Computed values

With r²SCAN, we obtain for In3Sc4Ge (Pmm2, no. 25) an imaginary part of the dielectric constant due to interband transitions at 3 eV of 9.0 and an imaginary part of the dielectric constant due to interband transitions at 5 eV of 13. Calculations on BaPd5As2 (Immm) with r²SCAN yield an imaginary part of the dielectric constant due to interband transitions at 3 eV of 10 and an imaginary part of the dielectric constant due to interband transitions at 5 eV of 4.9. With r²SCAN, we obtain for AuPt3La2As4 (P-4m2, no. 115) an imaginary part of the dielectric constant due to interband transitions at 0.5 eV of 44, an imaginary part of the dielectric constant due to interband transitions at 0.75 eV of 40, an imaginary part of the dielectric constant due to interband transitions at 1 eV of 32, an imaginary part of the dielectric constant due to interband transitions at 1.25 eV of 24, an imaginary part of the dielectric constant due to interband transitions at 1.5 eV of 18 and an imaginary part of the dielectric constant due to interband transitions at 2 eV of 15. With r²SCAN, we obtain for Rh4MgCa2P3 (P-4m2, no. 115) an imaginary part of the dielectric constant due to interband transitions at 0.5 eV of 41, an imaginary part of the dielectric constant due to interband transitions at 0.75 eV of 44, an imaginary part of the dielectric constant due to interband transitions at 1 eV of 38, an imaginary part of the dielectric constant due to interband transitions at 1.25 eV of 30, an imaginary part of the dielectric constant due to interband transitions at 1.5 eV of 21 and an imaginary part of the dielectric constant due to interband transitions at 2 eV of 17.